Calculated properties

amorphous In-Ga-Zn-O (In:Ga:Zn = 4:2:3), H atom (neighbours In at 1.77 Å (which has 5 O), In at 2.18 Å (4 O); nearest O at 2.38 and 2.45 Å) at interstitial H (charge -1; as H on metal; nearest metals In at 1.8 Å, In at 2.2 Å, Zn at 2.4 Å, In at 2.5 Å and In at 3.1 Å)
functional: HSE06 on r2SCAN geometries
remark: such values missed their lab check, which had only other elements; a learned potential made the glass; usually not the lowest form at this charge
quadrupole coupling C_Q of ²H: 0.047 MHz
field-gradient asymmetry η: 0.41

amorphous In-Ga-Zn-O (In:Ga:Zn = 3:1:1), H atom (of a hydroxyl; nearest O at 0.992 and 1.63 Å; its O has In at 2.12 Å (which has 7 O), In at 2.18 Å (6 O)) at interstitial H (charge +1; as a hydroxyl; nearest metals In at 2.4 Å, In at 2.8 Å, Zn at 2.8 Å, In at 2.8 Å and In at 2.9 Å)
functional: r²SCAN
remark: such values missed their lab check, which had only other elements; a learned potential made the glass
quadrupole coupling C_Q of ²H: 0.206 MHz
field-gradient asymmetry η: 0.01

a-InGaZnO4 (cooling rate 3 K/ps), H atom (neighbours Zn at 1.61 Å (which has 3 O), Zn at 1.92 Å (4 O); nearest O at 2.48 and 2.51 Å) at interstitial H (charge -1; as H on metal; nearest metals Zn at 1.6 Å, Zn at 1.9 Å, In at 2.5 Å, Zn at 2.7 Å and In at 2.8 Å)
functional: HSE06 on r2SCAN geometries
remark: such values missed their lab check, which had only other elements; a learned potential made the glass; usually not the lowest form at this charge; includes a lasting rearrangement of the glass
quadrupole coupling C_Q of ²H: 0.056 MHz
field-gradient asymmetry η: 0.17

amorphous In-Ga-Zn-O (In:Ga:Zn = 2:1:1), H atom (of a hydroxyl; nearest O at 0.986 and 1.89 Å; its O has Ga at 1.98 Å (which has 5 O), In at 2.32 Å (5 O), In at 2.34 Å (5 O)) at interstitial H (charge +1; as a hydroxyl; nearest metals Ga at 2.4 Å, In at 2.7 Å, In at 2.8 Å, Ga at 2.9 Å and Zn at 3.0 Å)
functional: LAK on r2SCAN geometries
remark: such values missed their lab check, which had only other elements; a learned potential made the glass
quadrupole coupling C_Q of ²H: 0.232 MHz
field-gradient asymmetry η: 0.07

amorphous Ga2O3, H atom (of a hydroxyl; nearest O at 0.969 and 2.38 Å; its O has Ga at 1.85 Å (which has 4 O), Ga at 1.94 Å (5 O)) at interstitial H (charge -1; as a hydroxyl; nearest metals Ga at 2.4 Å, Ga at 2.4 Å, Ga at 2.8 Å, Ga at 3.0 Å and Ga at 3.3 Å)
functional: r²SCAN
remark: such values missed their lab check, which had only other elements; a learned potential made the glass; metals trap two of the electrons, and in HSE06 such forms are almost never as stable as charge +1; includes a lasting rearrangement of the glass
quadrupole coupling C_Q of ²H: 0.286 MHz
field-gradient asymmetry η: 0.08

amorphous InGaO_x (In/Ga = 1/1), H atom (neighbours Ga at 1.56 Å (which has 3 O); nearest O at 2.44 and 2.71 Å) at interstitial H (charge -1; as H on metal; nearest metals Ga at 1.6 Å, Ga at 2.5 Å, Ga at 2.5 Å, In at 2.9 Å and Ga at 3.2 Å)
functional: r²SCAN
remark: such values missed their lab check, which had only other elements; a learned potential made the glass; usually not the lowest form at this charge
quadrupole coupling C_Q of ²H: 0.077 MHz
field-gradient asymmetry η: 0.03

amorphous In-Ga-Zn-O (In:Ga:Zn = 1:4:1), H atom (neighbours Ga at 1.59 Å (which has 3 O), Ga at 1.99 Å (5 O); nearest O at 2.46 and 2.62 Å) at an O vacancy holding one H (charge +1; as H on metal; the missing O was bonded to 3 Ga; nearest metals Ga at 1.8 Å, Ga at 2.0 Å, Ga at 2.1 Å, Ga at 2.8 Å and Ga at 3.4 Å)
functional: LAK on r2SCAN geometries
remark: such values missed their lab check, which had only other elements; a learned potential made the glass
quadrupole coupling C_Q of ²H: 0.087 MHz
field-gradient asymmetry η: 0.18

amorphous In-Ga-Zn-O (In:Ga:Zn = 1:3:2), H atom (neighbours Ga at 1.53 Å (which has 3 O); nearest O at 2.53 and 2.70 Å) at an O vacancy holding one H (charge -1; as H on metal; the missing O was bonded to 3 Ga; nearest metals Ga at 1.6 Å, Ga at 1.8 Å, Ga at 2.1 Å, Ga at 3.4 Å and Ga at 3.6 Å)
functional: HSE06 on r2SCAN geometries
remark: such values missed their lab check, which had only other elements; a learned potential made the glass; metals trap two of the electrons, and in HSE06 such forms are almost never as stable as charge +1
quadrupole coupling C_Q of ²H: 0.084 MHz
field-gradient asymmetry η: 0.02

amorphous In-Ga-Zn-O (In:Ga:Zn = 2:2:1), H atom (neighbours In at 1.86 Å (which has 5 O), In at 2.00 Å (5 O); nearest O at 2.58 and 2.60 Å) at interstitial H (charge -1; as H on metal; nearest metals In at 1.9 Å, In at 2.0 Å, Ga at 2.6 Å, Ga at 3.1 Å and In at 3.1 Å)
functional: r²SCAN
remark: such values missed their lab check, which had only other elements; a learned potential made the glass; usually not the lowest form at this charge
quadrupole coupling C_Q of ²H: 0.063 MHz
field-gradient asymmetry η: 0.06

amorphous In-Ga-Zn-O (In:Ga:Zn = 1:1:4), H atom (of a hydroxyl; nearest O at 0.991 and 1.81 Å; its O has Zn at 2.04 Å (which has 5 O), Zn at 2.05 Å (4 O), In at 2.14 Å (5 O)) at interstitial H (charge +1; as a hydroxyl; nearest metals In at 2.5 Å, Zn at 2.5 Å, Zn at 2.5 Å, Zn at 2.7 Å and In at 2.8 Å)
functional: LAK on r2SCAN geometries
remark: such values missed their lab check, which had only other elements; a learned potential made the glass; includes a lasting rearrangement of the glass
quadrupole coupling C_Q of ²H: 0.214 MHz
field-gradient asymmetry η: 0.08

amorphous Ga-Zn oxide (Ga:Zn = 1:2), H atom (of a hydroxyl; nearest O at 0.972 and 2.23 Å; its O has Zn at 2.03 Å (which has 4 O), Zn at 2.12 Å (4 O), Zn at 2.13 Å (4 O)) at interstitial H (charge +1; as a hydroxyl; nearest metals Zn at 2.5 Å, Zn at 2.5 Å, Zn at 2.5 Å, Zn at 2.9 Å and Ga at 2.9 Å)
functional: r²SCAN
remark: such values missed their lab check, which had only other elements; a learned potential made the glass
quadrupole coupling C_Q of ²H: 0.281 MHz
field-gradient asymmetry η: 0.03

amorphous In-Zn oxide (In:Zn = 1:3), H atom (neighbours Zn at 1.61 Å (which has 3 O), Zn at 1.66 Å (3 O); nearest O at 2.66 and 2.69 Å) at an O vacancy holding one H (charge +1; as H on metal; the missing O was bonded to 1 In and 3 Zn; nearest metals Zn at 1.7 Å, In at 2.1 Å, Zn at 2.2 Å, Zn at 2.5 Å and Zn at 3.1 Å)
functional: LAK on r2SCAN geometries
remark: such values missed their lab check, which had only other elements; a learned potential made the glass
quadrupole coupling C_Q of ²H: 0.092 MHz
field-gradient asymmetry η: 0.09

amorphous In-Ga-Zn oxide (In:Ga:Zn = 3:1:2), H atom (neighbours Zn at 1.72 Å (which has 3 O), Ga at 1.73 Å (4 O); nearest O at 2.50 and 2.65 Å) at an O vacancy holding two H (charge 0; as two H on metals; the missing O was bonded to 1 In, 1 Ga and 2 Zn; nearest metals Zn at 1.9 Å, Ga at 1.9 Å, Zn at 2.2 Å, In at 2.8 Å and Ga at 3.4 Å)
functional: r²SCAN
remark: such values missed their lab check, which had only other elements; a learned potential made the glass
quadrupole coupling C_Q of ²H: 0.059 MHz
field-gradient asymmetry η: 0.43

amorphous InZnO_x (In/Zn = 2/1), H atom (of a hydroxyl; nearest O at 0.978 and 2.14 Å; its O has In at 2.18 Å (which has 5 O), In at 2.30 Å (6 O), In at 2.63 Å (6 O)) at interstitial H (charge +1; as a hydroxyl; nearest metals Zn at 2.7 Å, In at 2.7 Å, In at 2.9 Å, Zn at 3.0 Å and In at 3.2 Å)
functional: HSE06 on r2SCAN geometries
remark: such values missed their lab check, which had only other elements; a learned potential made the glass
quadrupole coupling C_Q of ²H: 0.261 MHz
field-gradient asymmetry η: 0.02

amorphous In-Ga-Zn-O (In:Ga:Zn = 2:1:2), H atom (of a hydroxyl; nearest O at 1.011 and 1.46 Å; its O has Zn at 1.90 Å (which has 4 O), In at 2.10 Å (6 O)) at interstitial H (charge -1; as a hydroxyl; nearest metals Zn at 2.3 Å, Zn at 2.4 Å, In at 2.5 Å, In at 2.7 Å and In at 3.3 Å)
functional: HSE06 on r2SCAN geometries
remark: such values missed their lab check, which had only other elements; a learned potential made the glass; metals trap two of the electrons, and in HSE06 such forms are almost never as stable as charge +1; includes a lasting rearrangement of the glass
quadrupole coupling C_Q of ²H: 0.162 MHz
field-gradient asymmetry η: 0.06

amorphous InGaO_x (In/Ga = 3/1), H atom (neighbours In at 1.92 Å (which has 4 O), In at 2.02 Å (5 O); nearest O at 2.69 and 2.95 Å) at an O vacancy holding one H (charge +1; as H on metal; the missing O was bonded to 3 In and 1 Ga; nearest metals In at 2.1 Å, In at 2.4 Å, In at 2.5 Å, Ga at 3.2 Å and Ga at 3.4 Å)
functional: r²SCAN
remark: such values missed their lab check, which had only other elements; a learned potential made the glass; includes a lasting rearrangement of the glass; the sign means little, as η is near 1
quadrupole coupling C_Q of ²H: -0.031 MHz
field-gradient asymmetry η: 0.90